HSE06 hybrid DFT run on NaLiAg2Cl4 in Pmm2, neutral Ag-on-Li antisite, 32-atom cell finished: computed widest DOS gap near the Fermi level EF = 3.211 eV, computed ε(lowest unoccupied) − ε(highest occupied) = 3.211 eV